Computed values

Calculations on C_O with added H near the a-Al2O3/a-InGaZn4O7 interface (distance from interface 1 into the amorphous Al2O3: 0.3 Å) with TASK (remark: one site in one model; the passivant doesn't stay bonded at the defect; a nearby site is lower; a lower state of another sort isn't counted; includes a wider rearrangement of the stack; an unsure charge correction; the same calculation in HSE06 missed its lab check) yield a +7/+3 CTL referenced to the VBM of amorphous InGaZn4O7 of 1.07 eV.
With HSE06, we obtain for nitrogen on the oxygen site near the interface of a-HfO2 on a-InGaZn4O7 (1.7 Å from interface 2 in a-HfO2, coordinated by 3 Hf) (remark: one site in one model; includes a wider rearrangement of the stack; not converged with the cell's size; this method missed its lab check) a +5/-1 CTL referenced to the VBM of amorphous InGaZn4O7 of 2.28 eV, an E_CBM(a-InGaZn4O7) − ε(+5/-1) of 0.20 eV, a +5/-1 CTL referenced to the VBM of amorphous HfO2 of 2.25 eV and an E_CBM(a-HfO2) − ε(+5/-1) of 3.31 eV.